{"compound": "GePdPtSi", "space_group": "Pm", "method": "GGA-PBEsol", "theoretical density [g/cm³]": 10.84, "average nearest-neighbor distance ⟨dNN⟩ [Å]": 2.461, "unit-cell parameter a [Å]": 5.692, "lattice parameter b [Å]": 3.571, "c [Å]": 6.065, "angle β between the conventional lattice vectors a and c [°]": 90.02}
{"compound": "ordered Li9Sn2.5Si1.5", "space_group": "P3m1", "method": "GGA-PBE", "theoretical density [g/cm³]": 2.910, "average nearest-neighbor distance ⟨dNN⟩ [Å]": 2.688, "unit-cell parameter a [Å]": 4.600, "c [Å]": 25.00, "average distance from the Sn site to its first coordination shell [Å]": 2.970}
{"compound": "rutile vanadium dioxide", "observed": "density 4.65 g/cm³ (C4 (rutile type)), a = 4.556, c = 2.86 Å (cell with a = b)", "method": "GGA-PBEsol", "remark": "doubtful", "theoretical density [g/cm³]": 4.804, "average nearest-neighbor distance ⟨dNN⟩ [Å]": 1.897, "unit-cell parameter a [Å]": 4.571, "c [Å]": 2.744, "mean bond length between the V site and its 6 nearest neighbours [Å]": 1.905}
{"compound": "ordered In0.375Al0.625N", "space_group": "Cm", "method": "GGA-PBEsol", "theoretical density [g/cm³]": 5.030, "average nearest-neighbor distance ⟨dNN⟩ [Å]": 1.936, "unit-cell parameter a [Å]": 21.82, "lattice parameter b [Å]": 3.251, "c [Å]": 5.690, "angle β between the conventional lattice vectors a and c [°]": 104.6}
{"compound": "Ge4SSe2Te", "space_group": "Cm", "method": "r2SCAN+rVV10", "theoretical density [g/cm³]": 5.194, "average nearest-neighbor distance ⟨dNN⟩ [Å]": 2.526, "unit-cell parameter a [Å]": 9.164, "lattice parameter b [Å]": 7.682, "c [Å]": 11.94, "angle β between the conventional lattice vectors a and c [°]": 112.3}
{"compound": "ordered AgI0.5Br0.5", "space_group": "Amm2", "method": "GGA-PBEsol", "theoretical density [g/cm³]": 6.689, "average nearest-neighbor distance ⟨dNN⟩ [Å]": 2.778, "unit-cell parameter a [Å]": 4.000, "lattice parameter b [Å]": 3.850, "c [Å]": 13.62, "mean bond length between the I site and its 6 nearest neighbours [Å]": 2.960}
{"compound": "Cd3SSeTe", "space_group": "P3m1", "method": "GGA-PBEsol", "theoretical density [g/cm³]": 5.497, "average nearest-neighbor distance ⟨dNN⟩ [Å]": 2.610, "unit-cell parameter a [Å]": 4.338, "c [Å]": 10.67, "mean bond length between the Cd site and its 4 nearest neighbours [Å]": 2.665}
{"compound": "SnCdGe2P4", "space_group": "Cm", "method": "GGA-PBEsol", "theoretical density [g/cm³]": 4.758, "average nearest-neighbor distance ⟨dNN⟩ [Å]": 2.445, "unit-cell parameter a [Å]": 11.86, "lattice parameter b [Å]": 5.455, "c [Å]": 6.309, "angle β between the conventional lattice vectors a and c [°]": 121.2}